Crystal, Space group, System, Method, Remark, Result
RbAg3Se2, C2/m, "(100) surface, 15.0 Å film", HSE06, -, calculated bandgap 0.8 eV
Sc2Pd4ZnIn, R-3m, "(10-10) surface plane, 6.5 Å thick film", PBEsol, -, workfunction 3.8 eV
ordered Mg0.2Cd0.4Hg0.4S, I-4m2, "(100) surface plane, 8.3 Å thick film", LDA, -, CBM depth below vacuum 4.4 eV
HgZn2SSe2, Cm, -, HSE06, -, volume per atom 24 Å3/atom
Hf4SiP, P4/mcc, "vanadium-on-Hf substitution, 1 out of 16", PBEsol, -, energy of substitution 1.1 eV
ordered Cd0.75Zn0.25Se, Pmm2, "Mg-on-Zn substitution, 1 out of 4", LDA, -, calculated largest eigenvalue gap in the neighborhood of the Fermi level 0.456 eV; calculated E_LUMO − E_HOMO 0.456 eV
Y5PtS4, I4/mmm, "(100) surface, 5.9 Å film", vdW-DF-cx, doubtful: it includes the strain energy of another functional's geometry, specific surface energy 1.5 J/m²
Au2SiTe4, I-42m, "(101) surface plane, 15.6 Å thick film", r²SCAN+SOC, -, workfunction 5.1 eV
Ba2SrO3, Immm, -, r2SCAN, -, volume per atom 20 Å3/atom
NiPbF6, R-3, "(10-10) surface plane, 4.5 Å thick film", HSE06, -, maximum site-projected spin moment 1.789 μ_B
SrZn4Ge3, P4/mmm, -, optB88-vdW, -, density of electronic states g(E) within roughly 0.4 eV on either side of the Fermi level 0.222 states/eV per atom
ordered HfS1.25Se0.5Te0.25, Cm, "neutral vacancy on the S sublattice (site 2 of 5), 24 atoms/cell", HSE06+D3(BJ), -, density of electronic states g(E) within roughly 0.4 eV on either side of the Fermi level 0.204 states/eV per atom